Calculated properties

Calculations on H migration by the interstitial mechanism in Mo in Im-3m (path: the lowest for long-range travel) with PBEsol (remark: this method missed its lab check) yield a migration volume (positive if pressure raises the barrier) of 0.1 Å³, a slope of the migration barrier with tensile biaxial strain in the (110) plane (minimum over orientations) of -50 meV/%, a slope of the migration barrier with tensile biaxial strain in the (110) plane (maximum over orientations) of 12 meV/%, a slope of the migration barrier with tensile strain under uniaxial stress along [100] (minimum over orientations) of -36 meV/% and a slope of the migration barrier with tensile strain under uniaxial stress along [100] (maximum over orientations) of 17 meV/%.
With HSE06, we obtain for Cuᵢ diffusion in wurtzite ZnO (path: the lowest for long-range travel within one plane, charge +1) (remark: a rival form or path lies close; not checked against measurements) a migration volume (positive if pressure raises the barrier) of -3.0 Å³, a slope of the migration barrier with tensile biaxial strain in the (001) plane of -4 meV/%, a slope of the migration barrier with tensile strain under uniaxial stress along [100] (minimum over orientations) of -5 meV/% and a slope of the migration barrier with tensile strain under uniaxial stress along [100] (maximum over orientations) of 7 meV/%.
Calculations on vacancy-assisted diffusion of substitutional B on Si sites in 4H-SiC (path: the lowest for long-range travel within one plane, charge -2) with PBEsol (remark: a rival form or path lies close; the pair may not be bound; not checked against measurements) yield a migration volume (positive if pressure raises the barrier) of -0.6 Å³.
With PBEsol, we obtain for vacancy-assisted diffusion of substitutional Au on Ti sites in C54-TiSi₂ (path: the lowest for long-range travel along one line) (remark: a rival form or path lies close; not checked against measurements) a migration volume (positive if pressure raises the barrier) of 8.0 Å³, a slope of the migration barrier with tensile biaxial strain in the (001) plane of -116 meV/% and a slope of the migration barrier with tensile strain under uniaxial stress along [100] of -65 meV/%.
With PBEsol, we obtain for Ga migration by the interstitial mechanism in hexagonal La2O3 in P-3m1 (path: the lowest for long-range travel within one plane, charge +1) (remark: a rival form or path lies close; not checked against measurements) a migration volume (positive if pressure raises the barrier) of 16.3 Å³, a slope of the migration barrier with tensile biaxial strain in the (001) plane of -60 meV/%, a slope of the migration barrier with tensile strain under uniaxial stress along [100] (minimum over orientations) of -44 meV/% and a slope of the migration barrier with tensile strain under uniaxial stress along [100] (maximum over orientations) of 53 meV/%.
With HSE06, we obtain for vacancy-assisted diffusion of substitutional Cl on O sites in monoclinic ZrO₂ (path: the lowest for long-range travel within one plane, charge +3) (remark: a rival form or path lies close; not checked against measurements) a migration volume (positive if pressure raises the barrier) of -4.0 Å³, a slope of the migration barrier with tensile biaxial strain in the (001) plane of -109 meV/% and a slope of the migration barrier with tensile strain under uniaxial stress along [100] of 54 meV/%.
Calculations on Brᵢ diffusion in zinc blende Si₀.₅Ge₀.₅ (an ordered alloy, path: the lowest for long-range travel, charge -1) with r2SCAN (remark: a rival form or path lies close; not checked against measurements) yield a migration volume (positive if pressure raises the barrier) of 2.0 Å³, a slope of the migration barrier with tensile biaxial strain in the (001) plane (minimum over orientations) of -49 meV/%, a slope of the migration barrier with tensile biaxial strain in the (001) plane (maximum over orientations) of 55 meV/%, a slope of the migration barrier with tensile strain under uniaxial stress along [110] (minimum over orientations) of -53 meV/% and a slope of the migration barrier with tensile strain under uniaxial stress along [110] (maximum over orientations) of 91 meV/%.
Calculations on Hᵢ diffusion in Ge-I (path: the lowest for long-range travel, charge -1) with HSE06 (remark: the same calculation in r2SCAN missed its lab check) yield a migration volume (positive if pressure raises the barrier) of 0.1 Å³, a slope of the migration barrier with tensile biaxial strain in the (001) plane of 0 meV/%, a slope of the migration barrier with tensile strain under uniaxial stress along [110] (minimum over orientations) of -20 meV/% and a slope of the migration barrier with tensile strain under uniaxial stress along [110] (maximum over orientations) of 20 meV/%.
With PBEsol, we obtain for vacancy-assisted diffusion of substitutional Ga on Nb sites in body-centered cubic Nb (path: the lowest for long-range travel) (remark: an unconfirmed saddle; this method missed its lab check) a migration volume (positive if pressure raises the barrier) of 1.8 Å³.
Calculations on Niᵢ diffusion in cubic C in No. 227 (path: the lowest for long-range travel, charge 0) with HSE06 (remark: the same calculation in r2SCAN missed its lab check) yield a migration volume (positive if pressure raises the barrier) of -1.6 Å³, a slope of the migration barrier with tensile biaxial strain in the (001) plane (minimum over orientations) of 71 meV/%, a slope of the migration barrier with tensile biaxial strain in the (001) plane (maximum over orientations) of 90 meV/%, a slope of the migration barrier with tensile strain under uniaxial stress along [110] (minimum over orientations) of -118 meV/% and a slope of the migration barrier with tensile strain under uniaxial stress along [110] (maximum over orientations) of 189 meV/%.
With HSE06, we obtain for Liᵢ diffusion in monoclinic ordered Hf₀.₅Zr₀.₅O₂ in No. 7 (an ordered alloy, path: the lowest for long-range travel along one line, charge +1) (remark: a rival form or path lies close; not checked against measurements) a migration volume (positive if pressure raises the barrier) of 0.1 Å³, a slope of the migration barrier with tensile biaxial strain in the (001) plane of -2 meV/% and a slope of the migration barrier with tensile strain under uniaxial stress along [100] of -7 meV/%.
Calculations on Znᵢ diffusion in CuAu-I ordered In₀.₅Ga₀.₅As in No. 115 (an ordered alloy, path: the lowest for long-range travel within one plane, charge +2) with r2SCAN (remark: a rival form or path lies close; not checked against measurements) yield a migration volume (positive if pressure raises the barrier) of -4.0 Å³, a slope of the migration barrier with tensile biaxial strain in the (001) plane of 18 meV/%, a slope of the migration barrier with tensile strain under uniaxial stress along [100] of the tetragonal cell (minimum over orientations) of 5 meV/% and a slope of the migration barrier with tensile strain under uniaxial stress along [100] of the tetragonal cell (maximum over orientations) of 13 meV/%.
With HSE06, we obtain for vacancy-assisted diffusion of substitutional As on Si sites in diamond cubic Si (path: the lowest for long-range travel, charge 0) (remark: a rival form or path lies close; the same calculation in r2SCAN missed its lab check) a migration volume (positive if pressure raises the barrier) of -10.0 Å³, a slope of the migration barrier with tensile biaxial strain in the (001) plane (minimum over orientations) of 46 meV/%, a slope of the migration barrier with tensile biaxial strain in the (001) plane (maximum over orientations) of 100 meV/%, a slope of the migration barrier with tensile strain under uniaxial stress along [110] (minimum over orientations) of -66 meV/% and a slope of the migration barrier with tensile strain under uniaxial stress along [110] (maximum over orientations) of 113 meV/%.
With HSE06, we obtain for vacancy-assisted diffusion of substitutional Cl on O sites in C-type Sc₂O₃ (path: the lowest for long-range travel, charge +3) (remark: a rival form or path lies close; not checked against measurements) a migration volume (positive if pressure raises the barrier) of 3.9 Å³, a slope of the migration barrier with tensile biaxial strain in the (001) plane (minimum over orientations) of -184 meV/%, a slope of the migration barrier with tensile biaxial strain in the (001) plane (maximum over orientations) of 35 meV/%, a slope of the migration barrier with tensile strain under uniaxial stress along [110] (minimum over orientations) of -179 meV/% and a slope of the migration barrier with tensile strain under uniaxial stress along [110] (maximum over orientations) of 39 meV/%.
With r2SCAN, we obtain for V migration by the vacancy mechanism in Rh in Fm-3m (path: the lowest for long-range travel, on Rh's site, paired with a vacancy of Rh) (remark: a rival form or path lies close; the same calculation in PBEsol missed its lab check) a migration volume (positive if pressure raises the barrier) of 2.8 Å³, a slope of the migration barrier with tensile biaxial strain in the (111) plane (minimum over orientations) of -103 meV/%, a slope of the migration barrier with tensile biaxial strain in the (111) plane (maximum over orientations) of -34 meV/%, a slope of the migration barrier with tensile strain under uniaxial stress along [100] (minimum over orientations) of -97 meV/% and a slope of the migration barrier with tensile strain under uniaxial stress along [100] (maximum over orientations) of 20 meV/%.
Calculations on vacancy-assisted diffusion of substitutional Sc on Al sites in wurtzite AlN in No. 186 (path: the lowest for long-range travel within one plane, charge -3) with HSE06 (remark: a rival form or path lies close; not checked against measurements) yield a migration volume (positive if pressure raises the barrier) of -0.8 Å³, a slope of the migration barrier with tensile biaxial strain in the (001) plane of 184 meV/%, a slope of the migration barrier with tensile strain under uniaxial stress along [100] (minimum over orientations) of 6 meV/% and a slope of the migration barrier with tensile strain under uniaxial stress along [100] (maximum over orientations) of 169 meV/%.